Computed values

## H-terminated Si(100)-(2×1) with one H per dimer atom, reaction Si-H* + SiMe3(NMe2) → Si-SiMe3* + HNMe2 (ligand exchange on a hydrogen-ended surface), 1.18 nm² slab cell
r2SCAN+rVV10 results
remark: not checked against measurements
Ea (relative to the adsorbed state): 1.21 eV
energy of the transition state above the separated reactants: 0.77 eV
reverse reaction barrier relative to the adsorbed product state: 0.96 eV
energetic span of the reaction path, desorption included (largest rise from any state to a later one): 1.21 eV

## otherwise H-covered Ge(001) with a (2×1) reconstruction, reaction Cl* + H* → HCl(g) (recombinative desorption) at the two atoms of one dimer (Ge-Cl and Si-H), 2.56 nm² slab cell
HSE06-D3(BJ)//r2SCAN+rVV10 with a ωB97M-V cluster correction results
remark: r2SCAN+rVV10 missed its lab check on barriers; the saddle may be that of another motion
activation barrier: 2.33 eV
reverse reaction barrier relative to the adsorbed product state: 0.02 eV
energetic span of the reaction path, desorption included (largest rise from any state to a later one): 2.50 eV

## α-cristobalite SiO2(101) with 4.9 F per nm², ligand transfer F* + GeCl4 → Cl* + GeFCl3, which hands Cl to a top Si atom (originally bonded to 3 O and 1 F), 1.63 nm² cell
rev-vdW-DF2//r2SCAN+rVV10 results
remark: r2SCAN+rVV10 missed its lab check on barriers
activation energy Ea, referenced to the adsorbed state: 2.02 eV
ΔETS (relative to the separated reactants): 1.72 eV
activation energy of the reverse reaction, measured from the adsorbed products: 1.33 eV
effective barrier including desorption, defined as the largest rise from any state to a later state: 2.02 eV

## amorphous Si₃N₄ slab bearing 4.3 NH₂ and 4.3 NH per square nanometer of surface, etch step (*N)3Si(NH2) + HF(g) + H2O(g) → (*N)2SiF(NH2) + *NH + H2O(g) (HF breaking the Si-N back bond, with H2O as the proton's relay), reacting Si initially has N nearest neighbors at 1.73, 1.73, 1.79 and 1.79 Å and loses its bond to the one at 1.79 Å, 1.16 nm² cell
HSE06-D3(BJ)//r2SCAN+rVV10 results
remark: r2SCAN+rVV10 missed its lab check on barriers; a higher saddle may lie on the way; a lower path may exist; its edge-sharing tetrahedra may be unusually reactive; one patch of a glass that a learned potential made; one site of one small amorphous model; the surface is metastable, as it has a lower form
forward barrier from the adsorbed state: 1.34 eV
ΔETS vs. isolated reactants: -0.35 eV
activation energy of the reverse reaction starting from the adsorbed products: 0.66 eV